Computed values

the (100) Cs2GeCl5Br surface (I4mm, #107) (slab thickness = 3.7 Å) was studied in HSE06 hybrid DFT, where its EA equals 3.67 eV.

Within HSE06 hybrid DFT, a 2D slab of WMoS2Te2 (Pm, #6) (number of layers: 2) (remark: doubtful) is found to have an EA of 5.04 eV.

Within HSE06+D3, a 2D slab of TiS2I2 (C2/m, #12) (number of layers: 3) is found to have an EA of 4.65 eV.

Within r2SCAN+D3(BJ), a sheet of Mo3S2Se3Te (Cm) (1 layer) (remark: doubtful) is found to have an EA of 3.64 eV.

Within HSE06 hybrid DFT, the (100) surface of NaCuZrTe3 (Pnma) (7.4 Å film) is found to have an EA of 3.38 eV.

The (11-20) surface of Zr2N2S (P-3m1) (5.4 Å film) was studied in HSE03, where its EA equals 2.94 eV.

A 2D slab of indium bismuth sulfide InBiS (C2/m, #12) (number of layers: 3) was studied in MS-PBEl, where its EA equals 3.73 eV.

Within HLE16, the (11-20) TlCdSbBr6 surface (P312, #149) (slab thickness = 7.1 Å) is found to have an EA of 5.05 eV.

Within HSEsol, the (010) surface of In2MnNiO6 (P21/c) (8.0 Å film) is found to have an EA of 4.79 eV.

the (11-20) RbMgSbBr6 surface (P312, #149) (slab thickness = 7.1 Å) was studied in GGA-PBEsol, where its EA equals 3.84 eV.

The (010) facet of cesium thallium chloride Cs2Tl3Cl5 (C2/m, #12) (slab thickness = 9.1 Å) was studied in HSE06 hybrid DFT, where its EA equals 1.12 eV.

The (010) facet of thallium cadmium iodide Tl3Cd2I7 (Pbam, #55) (slab thickness = 14.7 Å) was studied in HSE06 hybrid DFT, where its EA equals 3.34 eV.